[r²SCAN] PdCuAg14 (space group Amm2): palladium 4d density of states at the Fermi energy per eV per palladium atom = 0.26, copper 3d density of states at the Fermi energy per eV per copper atom = 0.10, silver 4d density of states at the Fermi energy per eV per silver atom = 0.043
[r²SCAN+U] FeSbF₄ (space group #12): separation of the two highest valence bands in the VBM spin channel = 1.16 eV
[r²SCAN] Fr₂SeF₆ (space group #164): average QTAIM atomic volume of Fr = 38.0 Å^3, average QTAIM atomic volume of Se = 9.6 Å^3, average QTAIM atomic volume of F = 16.1 Å^3
[r²SCAN] NbV₂Au₂ (space group #139): ħω_p = 3.27 eV, r.m.s. Fermi speed = 3.41 ×10⁵ m/s, ρλ = 16.7 ×10⁻¹⁶ Ω m², minimum plasma frequency = 2.76 eV, maximum plasma frequency = 3.49 eV, resistivity × MFP along the best axis = 14.3 ×10⁻¹⁶ Ω m²
[r²SCAN+rVV10 shifted to the HSE06 gap] CaGa₂Te₄ (space group #82): refractive index perpendicular to the c axis at 589 nm = 3.19, refractive index for 589 nm light polarised parallel to the c-axis = 2.90
[r²SCAN] SrLa₅Sn₃ (space group #193): d ln μ/d ln V of the magnetic moment μ = 0.98, inverse volume compressibility = 45.1 GPa
[r²SCAN+rVV10] CsCr₅Te₈ (space group #12): density of electronic states at ε_F = 0.21 per eV per atom
[r²SCAN] YZn₃ (space group #63): L* (CIELAB colour) = 79, CIELAB a* (+ red, − green) = 0.00, CIELAB yellow-blue coordinate b* = 1, chroma C* = 1